tetragonal W8Cr in I4/mmm, no. 139
functional: DFT-PBEsol
density of states within about 0.4 eV of the Fermi level: 0.565 states/eV per atom

MgCd3B8 in P6/mmm
functional: DFT-HSE06
remark: doubtful: it includes the strain energy of another functional's geometry
energy of mixing from MgB2 and CdB2 in the P6/mmm structure: 7.586 meV/atom

tetragonal TiCoCu in P4/nmm, no. 129, point defect Pd_Cu, site fraction 1/8
functional: SevenNet-0 (machine-learned potential)
substitution energy: -0.56 eV

Sc3PdO in Cmcm, (110) surface, 12.7 Å film
functional: DFT-HSE06
density of states within about 0.2 eV of the Fermi level: 0.546 states/eV per atom

rock-salt tantalum(IV) carbide in Fm-3m, no. 225, point defect As_Ta, site fraction 1/27
functional: MS-B86bl
density of states within about 0.4 eV of the Fermi level: 0.271 states/eV per atom

(110) tetragonal SrPdTe surface in I41md, no. 109, film thickness 4.7 Å
functional: optB88-vdW
electron affinity: 3.51 eV

Ru3Pt2 in I4/mmm, Ga substituting for Pt, 1 in 10
functional: vdW-DF3-opt1
remark: doubtful: it includes the strain energy of another functional's geometry
substitution energy: -0.41 eV

trigonal InSiS3 in P-31m, no. 162, point defect Sb_Si, site fraction 1/6
functional: r2SCAN+D3(BJ)
substitution energy: 2.34 eV

tetragonal Nb2Cr in I4/mmm, no. 139, point defect Vac_Cr^{0}, 27-atom host supercell, Cr-rich regime
functional: DFT-PBEsol
formation energy: 1.91 eV

Rh2Sn in Pnma, (110) surface, 5.0 Å film
functional: HSE12
remark: doubtful: it includes the strain energy of another functional's geometry
surface energy: 1.85 J/m2

monoclinic ScIn2AlGaN5 in Cm, no. 8
functional: r2SCAN+SOC
electron effective mass: 0.24 m_e

(110) monoclinic Fe5Pt4Pd surface in P2/m, no. 10, film thickness 9.2 Å
functional: DFT-r2SCAN
remark: doubtful: the cells may differ in a second way, such as a distortion that only some of them made, so their differences needn't come from the stated change
magnetic moment: 1.84 μB/atom

Hf3VS4Se4 in Pm
functional: DFT-r2SCAN
magnetic moment: 0.09 μB/atom

SrV2P4O14 in P-1
functional: PBE0
remark: doubtful
computed widest gap near the Fermi level: 4.025 eV

orthorhombic Co2FeNi in Pmm2, no. 25
functional: PBEsol+DMFT
largest lasting moment of a d shell in the paramagnet: 1.760 μB
largest instantaneous moment of a d shell: 2.364 μB

cubic V3Al in Pm-3n, no. 223, point defect Nb_Al, site fraction 1/8
functional: DFT-HSE06
density of states within about 0.4 eV of the Fermi level: 0.989 states/eV per atom